First-principles data

At the r2SCAN level, TlAg4Te3 (thallium silver telluride) (P4/mmm, tetragonal) shows a lowest optical vibration of 22 cm⁻¹, a highest vibration at Γ, without the longitudinal shift of 137 cm⁻¹ and a frequency of Tl in step with its own copies of 22 cm⁻¹.
According to r2SCAN+rVV10, Na2PtBr6 (P21/c) has a lowest optical vibration of 28 cm⁻¹, a highest vibration at Γ, with the longitudinal shift of 236 cm⁻¹ and a frequency of Na in step with its own copies of 125 cm⁻¹.
At the r2SCAN+rVV10 level, LiBiSe2 (lithium bismuth selenide) (Fd-3m, cubic) shows a lowest optical vibration of 39 cm⁻¹ and a highest vibration at Γ, with the longitudinal shift of 265 cm⁻¹.
At the r2SCAN+rVV10 level, ordered K0.5Na0.5AlSe2 (C2, monoclinic) shows a lowest optical vibration of 38 cm⁻¹, a highest vibration at Γ, with the longitudinal shift of 429 cm⁻¹ and a frequency of Na in step with its own copies of 110 cm⁻¹.
At the r2SCAN+rVV10 level, β-Li2ZrCl6 (C2/m) shows a lowest optical vibration of 91 cm⁻¹, a highest vibration at Γ, with the longitudinal shift of 399 cm⁻¹, a total width of the hyperbolic ranges of 156 cm⁻¹ and a lowest polar vibration of 112 cm⁻¹.
According to r2SCAN+rVV10, KZrSnF7 (Cmcm) has a lowest optical vibration of -83 cm⁻¹ and a highest vibration at Γ, with the longitudinal shift of 598 cm⁻¹.
At the r2SCAN+rVV10 level, NaCuZnTe2 (sodium copper zinc telluride) (I-4m2, tetragonal) shows a lowest optical vibration of -6 cm⁻¹ and a highest vibration at Γ, with the longitudinal shift of 198 cm⁻¹.
At the r2SCAN+rVV10 level, Na4ZnP2 (sodium zinc phosphide) (R-3m, rhombohedral) shows a lowest optical vibration of 60 cm⁻¹, a highest vibration at Γ, with the longitudinal shift of 461 cm⁻¹ and a frequency of Na in step with its own copies of 157 cm⁻¹.
According to r2SCAN+rVV10, K2HfTe3 (potassium hafnium telluride) (P63/mcm, hexagonal) has a lowest optical vibration of 33 cm⁻¹ and a highest vibration at Γ, with the longitudinal shift of 172 cm⁻¹.
According to r2SCAN+rVV10, NbICl4 (C2/c, monoclinic) has a lowest optical vibration of -96 cm⁻¹ and a highest vibration at Γ, with the longitudinal shift of 416 cm⁻¹.
At the r2SCAN+D4 level, SO3 (P21/c) shows a lowest optical vibration of 48 cm⁻¹, a highest vibration at Γ, with the longitudinal shift of 1535 cm⁻¹, a total width of the hyperbolic ranges of 480 cm⁻¹ and a lowest polar vibration of 323 cm⁻¹.
At the r2SCAN+rVV10 level, ScC2N3Te (Pmma, orthorhombic) shows a lowest optical vibration of 38 cm⁻¹, a highest vibration at Γ, with the longitudinal shift of 2327 cm⁻¹, a total width of the hyperbolic ranges of 195 cm⁻¹ and a lowest polar vibration of 65 cm⁻¹.
At the r2SCAN+rVV10 level, TlAg5CdSe4 (thallium silver cadmium selenide) (Cm, monoclinic) shows a lowest optical vibration of 31 cm⁻¹, a highest vibration at Γ, with the longitudinal shift of 213 cm⁻¹ and a frequency of Tl in step with its own copies of 40 cm⁻¹.
According to r2SCAN+rVV10, KNbB2O6 (Pna21, orthorhombic) has a lowest optical vibration of 33 cm⁻¹, a highest vibration at Γ, with the longitudinal shift of 1536 cm⁻¹, a total width of the hyperbolic ranges of 741 cm⁻¹ and a lowest polar vibration of 62 cm⁻¹.
At the r2SCAN+D4 level, Zr(SCN)2Cl2 (P-1, triclinic) shows a lowest optical vibration of 48 cm⁻¹, a highest vibration at Γ, with the longitudinal shift of 2166 cm⁻¹, a total width of the hyperbolic ranges of 304 cm⁻¹ and a lowest polar vibration of 74 cm⁻¹.
According to r2SCAN+rVV10, MgBe2Cl6 (magnesium beryllium chloride) (C2/m, monoclinic) has a lowest optical vibration of 77 cm⁻¹, a highest vibration at Γ, with the longitudinal shift of 680 cm⁻¹, a total width of the hyperbolic ranges of 301 cm⁻¹ and a lowest polar vibration of 103 cm⁻¹.
At the r2SCAN+rVV10 level, ε-In2S3 shows a lowest optical vibration of 65 cm⁻¹ and a highest vibration at Γ, with the longitudinal shift of 348 cm⁻¹.
According to r2SCAN+rVV10, Na4HgP2 (R-3m) has a lowest optical vibration of 52 cm⁻¹, a highest vibration at Γ, with the longitudinal shift of 377 cm⁻¹ and a frequency of Na in step with its own copies of 157 cm⁻¹.
At the r2SCAN+rVV10 level, NdInS2 (Fd-3m) shows a lowest optical vibration of 15 cm⁻¹, a lowest polar vibration of 42 cm⁻¹ and a width of negative permittivity between 30 and 330 cm⁻¹ of 116 cm⁻¹.
At the r2SCAN+rVV10 level, ZnC2O4 (P21/c, monoclinic) shows a lowest optical vibration of 85 cm⁻¹, a highest vibration at Γ, with the longitudinal shift of 1763 cm⁻¹, a total width of the hyperbolic ranges of 442 cm⁻¹ and a lowest polar vibration of 85 cm⁻¹.
At the r2SCAN+rVV10 level, NaTaO3 (sodium tantalum oxide) (R3c, rhombohedral) shows a lowest optical vibration of 77 cm⁻¹, a highest vibration at Γ, with the longitudinal shift of 959 cm⁻¹ and a frequency of Na with the other atoms held of 187 cm⁻¹.
At the r2SCAN+rVV10 level, β-SrBr2 (Fm-3m) shows a lowest optical vibration of 111 cm⁻¹ and a top vibration frequency of 173 cm⁻¹.
According to r2SCAN+rVV10, AgScSe2 (silver scandium selenide) (R-3m, rhombohedral) has a lowest optical vibration of 55 cm⁻¹ and a highest vibration at Γ, with the longitudinal shift of 286 cm⁻¹.
According to r2SCAN+rVV10, K4BaV2S8 (potassium barium vanadium sulfide) (Ibam, orthorhombic) has a lowest optical vibration of 46 cm⁻¹, a highest vibration at Γ, with the longitudinal shift of 536 cm⁻¹ and a frequency of K in step with its own copies of 105 cm⁻¹.